Computed values

compound & symmetry & theory & remark & result \\
\hline
La3Mg2 & I4/mmm & r2SCAN & the magnetic order is undecided & largest atom-resolved magnetic moment 0.13 Bohr magnetons; magnetization 0.00 T; abs((N_↑ − N_↓)/(N_↑ + N_↓)) at EF 0.00 %; energy change from FM to the most stable non-FM ordering -2 meV per magnetic atom \\
Sr3Ca2Pt4Zn2P6 & P-3m1 & r2SCAN, from the Fermi surface & - & direction-averaged plasma frequency 4.40 eV \\
KCuO2 (potassium copper oxide) & #47 & r2SCAN+U & - & theoretical density 3.98 g/cm³ \\
YTaNb2O6 & C2221 & r2SCAN & - & bulk elastic modulus 172 GPa \\